{"compound": "monoclinic FrPdTe", "space_group": "C2/m", "method": "r2SCAN+rVV10", "states at Fermi level with spin-orbit coupling [per eV per atom]": 0.31}
{"compound": "orthorhombic UVB4", "space_group": "Pbam", "method": "DFT-r2SCAN", "states at Fermi level with spin-orbit coupling [per eV per atom]": 0.51}
{"compound": "cubic LaMgAuSn", "space_group": "F-43m", "method": "DFT-r2SCAN", "states at Fermi level with spin-orbit coupling [per eV per atom]": 0.16}
{"compound": "hexagonal Zr3CoIr2Al3", "space_group": "P-62m", "method": "DFT-r2SCAN", "states at Fermi level with spin-orbit coupling [per eV per atom]": 0.45, "cohesive energy with spin-orbit coupling [eV/atom]": 5.83}
{"compound": "Li4Y3PaTe8", "space_group": "R-3m", "method": "r2SCAN+rVV10", "states at Fermi level with spin-orbit coupling [per eV per atom]": 0.41}
{"compound": "rhombohedral Sr2CaPdPt6B2", "space_group": "R-3m", "method": "DFT-r2SCAN", "states at Fermi level with spin-orbit coupling [per eV per atom]": 0.20}
{"compound": "orthorhombic TiAuGa2", "space_group": "Cmcm", "method": "DFT-r2SCAN", "states at Fermi level with spin-orbit coupling [per eV per atom]": 0.25}
{"compound": "cubic HfIr2Zn", "space_group": "Fm-3m", "method": "DFT-r2SCAN", "states at Fermi level with spin-orbit coupling [per eV per atom]": 0.08, "cohesive energy with spin-orbit coupling [eV/atom]": 5.86}